Calculations on trigonal Al2B2P3As [P3m1, #156] with PBEsol yield a G_VRH of 53.86 GPa, a Hill-averaged Young's modulus of 137.3 GPa, an elastic constant C11 of 166.2 GPa, an elastic constant C12 of 61.13 GPa, an elastic constant C13 of 47.14 GPa and an elastic constant C33 of 292.9 GPa.

Calculations on orthorhombic Y3Co3Sn intermetallic [Cmcm, #63] with MACE-MPA-0 (machine-learned potential) yield a G_VRH of 35.54 GPa, a Hill-averaged Young's modulus of 92.83 GPa, a ν_VRH of 0.306, an aggregate compressional wave velocity VP of 4.382 km s⁻¹, an aggregate shear-wave velocity VS of 2.317 km s⁻¹ and a θD from the mean sound velocity of 283.4 K.

With PBEsol, we obtain for monoclinic Be2Sn2P3As [C2, #5] a G_VRH of 48.96 GPa, a Hill-averaged Young's modulus of 120.7 GPa, a ν_VRH of 0.233, an aggregate compressional wave velocity VP of 5.668 km s⁻¹ and an aggregate shear-wave velocity VS of 3.345 km s⁻¹.

Calculations on tetragonal ordered Hg0.25Zn0.75Se [P-4m2, #115] with Stillinger-Weber (force field) yield a G_VRH of 24.52 GPa, a Hill-averaged Young's modulus of 64.80 GPa, an elastic constant C11 of 101.0 GPa, an elastic constant C12 of 37.52 GPa, an elastic constant C13 of 45.66 GPa and an elastic constant C33 of 85.45 GPa.